{"compound": "HfTaNbC3", "space_group": "P3m1", "system": "B substituting for C (site 5 of 6), 1 in 24", "method": "r2SCAN", "substitution energy [eV]": 0.48}
{"compound": "Ti-Ta-Cr compound TiTaCr4", "space_group": "F-43m, No. 216", "system": "substitutional Sc impurity at the Ti site, 1 out of 4", "method": "r²SCAN+rVV10", "substitution energy [eV]": 0.73}
{"compound": "Rh-Pd compound RhPd2", "space_group": "I4/mmm, No. 139", "system": "substitutional Hf impurity at the Rh site, 1 out of 9", "method": "r2SCAN", "substitution energy [eV]": -3.61}
{"compound": "permingeatite (Cu3SbSe4)", "system": "substitutional Ti impurity at the Sb site, 1 out of 4", "method": "PBEsol", "substitution energy [eV]": -2.14}
{"compound": "A15 Mo3Pt", "space_group": "Pm-3n, No. 223", "system": "substitutional Ag impurity at the Pt site, 1 out of 8", "method": "r2SCAN", "substitution energy [eV]": 2.04}
{"compound": "gamma-indium monoselenide", "system": "substitutional Pt impurity at the In site (site 2 of 2), 1 out of 14", "method": "LDA", "remark": "doubtful: it includes the strain energy of another functional's geometry", "substitution energy [eV]": 2.47}
{"compound": "In3Al2AsSb4", "space_group": "C2, No. 5", "system": "substitutional Si impurity at the Sb site (site 3 of 4), 1 out of 12", "method": "PET-MAD-S 1.6 (machine-learned potential)", "substitution energy [eV]": 1.11}
{"compound": "PdNi2Ge2 (palladium nickel germanide)", "space_group": "P1, No. 1", "system": "substitutional Au impurity at the Pd site (12-fold site), 1 out of 6", "method": "r²SCAN+SOC", "remark": "doubtful: it includes the strain energy of another functional's geometry", "substitution energy [eV]": 1.05}
{"compound": "InBi", "space_group": "P4/nmm", "system": "Ru substituting for In, 1 in 16", "method": "HSE06", "remark": "doubtful", "substitution energy [eV]": 1.33}
{"compound": "Zn7S4Se3", "space_group": "Cm, No. 8", "system": "substitutional Cd impurity at the Zn site (site 4 of 7), 1 out of 14", "method": "LDA", "remark": "doubtful: it includes the strain energy of another functional's geometry", "substitution energy [eV]": 0.62}
{"compound": "SrCu2O3 (strontium copper oxide)", "space_group": "Cmmm, No. 65", "system": "substitutional Ce impurity at the Sr site, 1 out of 6", "method": "HSE06", "remark": "doubtful: it includes the strain energy of another functional's geometry", "substitution energy [eV]": -2.59}
{"compound": "Rh-Ni-Al compound RhNi3Al4", "space_group": "P4/mmm, No. 123", "system": "substitutional Mn impurity at the Ni site (site 1 of 2), 1 out of 12", "method": "HSE06", "substitution energy [eV]": 2.38}
{"compound": "half-Heusler ZrNiGe", "system": "substitutional B impurity at the Ge site, 1 out of 8", "method": "HSE06", "remark": "doubtful: it includes the strain energy of another functional's geometry", "substitution energy [eV]": 3.24}
{"compound": "fergusonite yttrium niobate", "space_group": "C2/c, No. 15", "system": "substitutional Lu impurity at the Y site, 1 out of 4", "method": "r2SCAN", "substitution energy [eV]": 0.29}
{"compound": "Sr3AsClBr2", "space_group": "P4/mmm, No. 123", "system": "substitutional Se impurity at the Br site, 1 out of 8", "method": "PBEsol", "substitution energy [eV]": 1.76}
{"compound": "SrPt4Ge12", "space_group": "Im-3", "system": "Ga substituting for Ge, 1 in 24", "method": "r²SCAN+SOC", "remark": "doubtful: it includes the strain energy of another functional's geometry", "substitution energy [eV]": 0.03}
{"compound": "CrMnIrSi (chromium manganese iridium silicide)", "space_group": "F-43m, No. 216", "system": "substitutional Ni impurity at the Si site, 1 out of 8", "method": "PET-OMat-S (machine-learned potential)", "substitution energy [eV]": 1.50}
{"compound": "Ag2InGaSe2Te2", "space_group": "C2", "system": "Br substituting for Se, 1 in 8", "method": "mBEEF", "remark": "doubtful: it includes the strain energy of another functional's geometry", "substitution energy [eV]": 0.54}
{"compound": "Hf3Si (hafnium silicide)", "space_group": "Pm-3n, No. 223", "system": "substitutional Ta impurity at the Hf site, 1 out of 24", "method": "BEEF-vdW", "remark": "doubtful: it includes the strain energy of another functional's geometry", "substitution energy [eV]": 0.13}
{"compound": "Ba-Pt-Pd-Ga compound Ba2PtPdGa6", "space_group": "R-3m, No. 166", "system": "substitutional Cd impurity at the Ga site, 1 out of 18", "method": "r2SCAN", "substitution energy [eV]": 0.32}
{"compound": "Ti-Ni-Cu-Zn compound TiNiCuZn", "space_group": "F-43m, No. 216", "system": "substitutional Cd impurity at the Cu site, 1 out of 8", "method": "SevenNet-l3i5 (machine-learned potential)", "substitution energy [eV]": 1.02}
{"compound": "Li8N2Te", "space_group": "I41md", "system": "P substituting for N, 1 in 8", "method": "SevenNet-0 (machine-learned potential)", "substitution energy [eV]": -0.03}
{"compound": "La2Ir3RhSi4 (lanthanum iridium rhodium silicide)", "space_group": "C222, No. 21", "system": "substitutional In impurity at the Si site (next to 4 Ir and 1 Si), 1 out of 12", "method": "PET-MAD-S 1.6 (machine-learned potential)", "substitution energy [eV]": 1.71}
{"compound": "Ge2Si5C", "space_group": "Amm2, No. 38", "system": "substitutional B impurity at the C site, 1 out of 4", "method": "SevenNet-0 (machine-learned potential)", "substitution energy [eV]": -1.20}